Simulation summary

Q: What does HISS give for the AlBN2(010) surface (space group Pc, monoclinic) (16.9 Å film)?
A: The calculated E_g^dir is 5.297 eV.

Q: What does HSE06+D3 give for CF2Sc2 (space group P-3m1, trigonal)?
A: The calculated E_g^dir is 2.404 eV.

Q: What does PET-OMAD-S (machine-learned potential) give for Cd substituting for Mg in intermetallic SrMgIn2Al (space group I-4m2, tetragonal) (1 in 5)?
A: The substitutional energy is 0.08 eV.

Q: What does LDA give for the (110) surface of LaN2 (space group Fm-3m) (4.1 Å film) (remark: doubtful: the cells may differ in a second way, such as a distortion that only some of them made, so their differences needn't come from the stated change)?
A: The work function φ is 3.29 eV.

Task: estimate the r2SCAN result for a (11-20)-oriented surface of tin mercury sulfide SnHgS2 (space group P-3m1, trigonal) (7.3 Å film).
Answer: average nearest-neighbor distance 2.633 Å, film thickness t from the outermost nuclear positions 7.122 Å and shortest interatomic contact 2.406 Å

Q: What does r2SCAN give for a (100)-oriented surface of vanadium nitride V8N (space group P42/mnm, tetragonal) (17.2 Å film)?
A: The electronic DOS in a window of about ±0.2 eV centered on the Fermi energy is 1.006 states/eV per atom.

Task: estimate the r²SCAN+SOC result for the intermetallic CaPb(110) surface (space group P4/mmm, tetragonal) (5.0 Å film).
Answer: work function φ 2.62 eV

Task: estimate the HSE06 result for an atomically thin sheet of zinc indium selenide (ZnIn2Se4).
Answer: calculated energy gap between occupied and unoccupied states 0.346 eV

Task: estimate the PBEsol result for the potassium sodium vanadium selenide KNa2VSe4 (space group I-42m, tetragonal) (remark: doubtful: the cell is unstable against strain in DFT).
Answer: C11 41.05 GPa, C12 15.89 GPa, C13 12.20 GPa, C33 23.32 GPa and C44 3.76 GPa

Q: What does HSE06 give for the sodium scandium bismuth oxide NaScBi2O6 (space group R3, rhombohedral) (remark: doubtful: it includes the strain energy of another functional's geometry)?
A: The E_f is -1.77 eV/atom.

Task: estimate the r2SCAN result for the Cd3S2Te3Zn2(11-20) surface (space group R3m, rhombohedral) (8.5 Å film).
Answer: ionization energy 5.70 eV

Q: What does PBEsol give for Bi substituting for Si in MgLaRhSi2 (space group I-4m2) (1 in 10)?
A: The substitutional energy is 0.78 eV.

Q: What does EV93 give for a neutral missing Ge atom (site 2 of 3) in titanium niobium germanide Ti3Nb3Ge4 (space group Amm2, orthorhombic) (40-atom cell)?
A: The electronic DOS in a window of about ±0.4 eV centered on the Fermi energy is 0.535 states/eV per atom.

Q: What does r2SCAN give for Zr substituting for Sb (6-fold site) in Sb4Te3 (space group R-3m, rhombohedral) (1 in 16)?
A: The cell parameter a is 4.302 Å, the mean dopant-site bond length (CN = 6) is 2.943 Å and the change in average atomic volume is 0.550 %.

Task: estimate the PBEsol result for Au substituting for Hg in intermetallic YHg3 (space group P63/mmc, hexagonal) (1 in 18).
Answer: electronic DOS in a window of about ±0.4 eV centered on the Fermi energy 0.522 states/eV per atom

Task: estimate the r²SCAN+SOC result for the intermetallic BaCaZn(110) surface (space group P4/nmm, tetragonal) (5.4 Å film).
Answer: electronic DOS in a window of about ±0.2 eV centered on the Fermi energy 1.044 states/eV per atom

Q: What does HSE06 give for a neutral missing Nb atom (13-fold site) in niobium sulfide Nb5S2 (space group P-1, triclinic) (28-atom cell, Nb-rich) (remark: doubtful: it includes the strain energy of another functional's geometry)?
A: The ΔE_f is 1.71 eV.

Q: What does HISS give for a (100)-oriented surface of magnesium mercury telluride MgHg2Te3 (space group Cmc21, orthorhombic) (13.7 Å film)?
A: The calculated E_g^dir is 2.089 eV.

Task: estimate the PBEsol result for Al2As5Sc4Se (space group P1, triclinic).
Answer: volumetric mass density 4.886 g/cc, average nearest-neighbor distance 2.616 Å, cell parameter a 6.556 Å, cell parameter along the b axis 6.560 Å, lattice parameter c 6.624 Å and mean bond length at the Sc site for 6-fold coordination 2.714 Å

Task: estimate the PBEsol result for a neutral Cu vacancy in Au7Cu2 (space group P-62m) (27-atom cell, Au-rich).
Answer: ΔE_f 0.59 eV

Q: What does PBEsol give for intermetallic Mo4Fe3 (space group Cmmm, orthorhombic) (remark: doubtful)?
A: The cell parameter a is 4.704 Å, the cell parameter along the b axis is 8.152 Å and the lattice parameter c is 4.782 Å.

Q: What does LDA give for Ge3Sn5 (space group I-42m, tetragonal)?
A: The electronic DOS in a window of about ±0.4 eV centered on the Fermi energy is 0.095 states/eV per atom.

Task: estimate the r2SCAN result for NiO4Te (space group Imma, orthorhombic) (remark: not the ground state).
Answer: V/N 13.0 Å3/atom

Task: estimate the r2SCAN result for the calcium magnesium selenide Ca5MgSe6 (space group P-62m, hexagonal).
Answer: E_f -2.03 eV/atom

Q: What does MS-B86bl give for intermetallic Ta6FeAl2 (space group P-62m, hexagonal)?
A: The electronic DOS in a window of about ±0.4 eV centered on the Fermi energy is 0.647 states/eV per atom.

Q: What does HSE06 give for the (11-20) surface of Mg4Pd3Au (space group R-3m) (9.0 Å film)?
A: The electronic DOS in a window of about ±0.2 eV centered on the Fermi energy is 0.312 states/eV per atom.

Q: What does rMS-RPBEl give for the titanium vanadium molybdenum carbide Ti3VMoC5 (space group Cm, monoclinic)?
A: The V/N is 9.9 Å3/atom.

Q: What does N12-SX give for the barium calcium sulfide Ba2CaS3 (space group Immm, orthorhombic)?
A: The calculated E_g^dir is 3.359 eV.

Task: estimate the PET-OMAD-S (machine-learned potential) result for AgAsIn2Se2 (space group I-4m2, tetragonal).
Answer: C44 24.22 GPa, Poisson's ratio ν_H in the Hill approximation 0.350, polycrystalline longitudinal sound velocity 3.618 km s⁻¹, polycrystalline transverse sound velocity 1.738 km s⁻¹ and Debye temperature derived from elastic moduli 192.4 K

Task: estimate the MACE-MPA-0 (machine-learned potential) result for Bi substituting for Se in beryllium zinc selenide Be3ZnSe4 (space group P-43m, cubic) (1 in 32).
Answer: substitutional energy 3.43 eV

Q: What does PBEsol give for a (110) film of Hf2Au3 (about 7 Å thick, with Ag for the outermost Au) (remark: doubtful)?
A: The electronic DOS in a window of about ±0.2 eV centered on the Fermi energy is 1.019 states/eV per atom.

Q: What does EV93 give for a (010)-oriented surface of uranium titanium oxide UTi2O6 (space group C2/m, monoclinic) (7.5 Å film)?
A: The largest on-site spin moment is 2.045 μB.